DFT results

YCuMo2O8 (#2) by PET-OMat-S (machine-learned potential) => elastic Debye temperature θ_D 411.4 K
Cr2Pd6Ni (#69), (0 1 0) slab, 11.1 Å thick film by HSE (remark: not the ground state) => DOS near E_F (about ±0.2 eV) 0.367 states/eV per atom, DOS spin polarization near E_F 27.30 %, highest spin magnetic moment among all atomic sites 3.170 μ_B
YbAl2Ge2, (0001) film, thickness ≈ 14 Å, Ga substituted for the outermost Al by GGA-PBEsol => nearest-neighbor distance averaged over all atoms 2.574 Å, z_max − z_min of the atomic positions 11.28 Å, distance from a substituted site to the nearest host atom in the film 2.440 Å
Rb2TiCl4Br2 (#139), sulfur-on-chlorine substitution, 1 in every 16 substituted by WC => net spin magnetic moment per cell 1 μ_B, highest spin magnetic moment among all atomic sites 0.670 μ_B
Au4In2Sb (#166) by PET-MAD-S 1.6 (machine-learned potential) => heat of formation -0.1 eV/atom
Ti2PtAgAl2 (P-6m2), (11-20) surface, 8.8 Å film by MVS => DOS near E_F (about ±0.2 eV) 0.926 states/eV per atom
TaNb7 (I4/mmm), neutral N interstitial, 32-atom cell, Ta-rich by GAM (remark: doubtful: it includes the strain energy of another functional's geometry) => formation enthalpy -1.0 eV
TlSe-type KInS2 (I4/mcm) by GGA-PBEsol => electron effective mass 0.28 m_0
Ag4CuAl3 (#10) by DFT-LDA => DOS near E_F (about ±0.4 eV) 0.261 states/eV per atom
YbCuBi (P63mc), (10-10) surface, 11.9 Å film by GGA-PBEsol => γ_surf 1.1 J m-2
Ga6P2As3Sb (#25), neutral interstitial phosphorus, calculated in a cell of 24 atoms by r2SCAN+D3(BJ) => computed energy gap between occupied and unoccupied states 0.000 eV
Mn2FePd3Ni6 (Amm2), neutral Mn-on-Pd antisite (next to 2 Fe, 2 Mn, 6 Ni and 2 Pd), 24-atom cell, from the pure elements by GGA-PBEsol => formation enthalpy 0.6 eV
MgHg2SSe2 (#36), (1 0 0) slab, 12.7 Å thick film by HSE => nearest-neighbor distance averaged over all atoms 2.544 Å, height difference between the highest and lowest nuclei in the film 10.79 Å, shortest nearest-neighbor distance 2.462 Å
Mg3Ni5O8 (#166), aluminum-on-nickel substitution (site 1 of 3), 1 in every 10 substituted by LDA+U (remark: not the ground state) => net spin magnetic moment per cell 17 μ_B, highest spin magnetic moment among all atomic sites 1.658 μ_B
CaRhCoP2 (I-4m2) by PET-OMat-S (machine-learned potential) => bulk modulus 112 GPa
ZrNbN2 (P63mc) by BEEF-vdW => heat of formation -1.2 eV/atom
CdZn3S2Se2 (Pm), neutral Se vacancy (next to 4 Zn), 32-atom cell, from the pure elements by GGA-PBEsol => formation enthalpy 3.5 eV
Ba2AgCuTe2F2 (#115), antimony-on-tellurium substitution, 1 in every 8 substituted by r²SCAN => lattice parameter a 4.494 Å, c 9.556 Å, average bond length at the dopant site (4 nearest neighbors) 2.675 Å, volumetric strain based on volume per atom 0.101 %
Ta3TiC4 (I4/mmm), (100) surface, 8.8 Å film by r²SCAN => DOS near E_F (about ±0.2 eV) 0.267 states/eV per atom
ordered Ga0.6Al0.4As0.6Sb0.4 (#44), neutral aluminum monovacancy (next to 2 As and 2 Sb), 30-atom simulation cell, with respect to the elemental phases by GGA-PBEsol => formation enthalpy 2.5 eV
BaPbTi2O6 (#38), tin-on-lead substitution, 1 in every 4 substituted by HSE => computed widest band gap in the vicinity of the Fermi level 2.973 eV, computed energy gap between occupied and unoccupied states 2.973 eV
YScIn2N4 (#11), (0 1 0) slab, 6.6 Å thick film by HISS => computed lowest direct bandgap 1.633 eV
ordered CuIn0.5Ga0.5SeTe (#5), (1 0 0) slab, 8.8 Å thick film by HSE => nearest-neighbor distance averaged over all atoms 2.506 Å, height difference between the highest and lowest nuclei in the film 8.953 Å, shortest nearest-neighbor distance 2.364 Å
CaCuBi (P4/nmm), Sn substituting for Bi, 1 in 8 by r2SCAN+SOC (remark: doubtful: it includes the strain energy of another functional's geometry) => energy of substitution -0.1 eV